DFT results

- orthorhombic nickel monosilicide [Pnma], S bound to the Ni vacancy, S next to 4 Si and 1 Ni: r2SCAN+rVV10 on rescaled r2SCAN geometries (remark: not checked against measurements) binding energy of interstitial S to the vacancy (positive if they attract, without zero-point energy) 2.11 eV, binding energy of interstitial S to the vacancy (positive if they attract, with zero-point energy from r2SCAN) 2.11 eV